{"formula": "β-Cr2N", "sg": "P-31m", "case": "W substituting for Cr, 1 in 18", "xc": "SCAN", "density of states within about 0.4 eV of the Fermi level [states/eV per atom]": 1.006}
{"formula": "TaNb3Mn2In2", "sg": "I4/mmm", "xc": "DFT (r2SCAN)", "density [g/cm³]": 9.767, "mean distance to the nearest neighbour [Å]": 2.692, "lattice constant a [Å]": 5.908, "lattice constant c [Å]": 15.57, "mean distance from Nb to its 4 nearest neighbours [Å]": 2.613, "mean distance from Ta to its 4 nearest neighbours [Å]": 2.599}
{"formula": "Li3NpO4", "sg": "Fmmm", "case": "Ag(Li) (site 1 of 3), 1 out of 12", "xc": "LDA+U", "net spin moment of the cell [μB]": 8, "largest spin moment on one atom [μB]": 1.710}
{"formula": "beta′-MoO3", "sg": "P21/c", "case": "In substituting for Mo (site 1 of 2), 1 in 8", "xc": "DD-RSH-CAM", "remark": "doubtful", "computed widest gap near the Fermi level [eV]": 1.673, "net spin moment of the cell [μB]": 3, "experiment": "undoped MoO3 (α, orthorhombic): band gap = 3.0 eV (bulk, approximate value)"}